DFT results

Crystal  Symmetry  Case  Method  Remark  Result
ordered TiTa0.5Nb1.5(001)  P-1, No. 2  13.8 Å thick film  r2SCAN-L  -  workfunction 4.6 eV
YbSn3  Pm-3m  (111) surface, 10.7 Å film  BEEF-vdW  doubtful: it includes the strain energy of another functional's geometry  E_surf 0.5 J/m2
WSTe  -  As-on-Te substitution in a sheet, 1 of 12 replaced  HSE  doubtful  workfunction 5.2 eV
Ta2W2C3Si  C2/m, No. 12  -  LDA  doubtful: it includes the strain energy of another functional's geometry  formation energy -0.1 eV/atom
In3Ga3PSb5  Pmm2  neutral Ga-on-Sb antisite (site 2 of 3), 24-atom cell  r2SCAN+SOC  -  average DOS within approximately ±0.4 eV of the Fermi level 0.251 states/eV per atom
SrTl2As2  C2/m, No. 12  -  MVS  -  average DOS within approximately ±0.4 eV of the Fermi level 0.027 states/eV per atom
MnGa6  Cmcm, No. 63  Zn-on-Ga substitution (site 2 of 3), 1 of 24 replaced  HSE  -  average DOS within approximately ±0.4 eV of the Fermi level 0.203 states/eV per atom
MnFeB8  P2/m  -  SevenNet-0 (machine-learned potential)  -  transverse sound velocity v_t of the polycrystalline aggregate 4.541 km/s; Debye temperature from elastic constants 784.5 K
InGaNSb  Pmn21  (100) surface, 9.6 Å film  r²SCAN  -  E_surf 0.3 J/m2
Ti6Bi2N  P-3m1  -  vdW-DF2  doubtful: it includes the strain energy of another functional's geometry  formation energy -0.3 eV/atom
Al3B3As4Sb2  P3m1, No. 156  -  GGA-PBEsol  -  formation energy 0.1 eV/atom
ZnAlPS(11-20)  R3m, No. 160  17.2 Å thick film  HISS  -  theoretical direct band gap 3.275 eV
K2PdS2(100)  Pbam, No. 55  10.2 Å thick film  EV93  -  ionisation energy 3.3 eV
Ba3Cu6SiGe2  C2/m  -  PBEsol+D3(BJ)  doubtful: it includes the strain energy of another functional's geometry  mixing energy relative to BaCu2Si and BaCu2Ge in the R-3m structure 0.388 meV atom⁻¹
Mg3VRh4  P4/mmm, No. 123  neutral Mg monovacancy (8-fold site), 32-atom supercell  r2SCAN+D3(BJ)-ATM  -  average DOS within approximately ±0.4 eV of the Fermi level 0.736 states/eV per atom; spin polarization ratio near the Fermi energy 23.70 %; total spin magnetic moment of the cell 2.208 μB; maximum spin magnetic moment on a single atom 0.621 μB
KZnSb(11-20)  P-6m2, No. 187  6.7 Å thick film  HSE  -  EA 2.8 eV